We ran DFT-PBEsol on NaAlHfO4 (space group I-4, tetragonal) (remark: without LO-TO splitting) and found that its highest Γ-point phonon frequency is 839 cm^-1.
When BaCdGa (space group P63/mmc, hexagonal) (in the unit cell of BaCdSn) is calculated with DFT (r2SCAN) (remark: without LO-TO splitting), the highest Γ-point phonon frequency is 117 cm^-1.
We ran PET-MAD-S 1.6 (machine-learned potential) on In5AlSb6 (space group P3m1, trigonal) (remark: without LO-TO splitting) and found that its highest Γ-point phonon frequency is 308 cm^-1.
We ran hybrid DFT (HSE06) on MgCr2SnO6 (space group R3, rhombohedral) (remark: without LO-TO splitting) and found that its highest Γ-point phonon frequency is 681 cm^-1.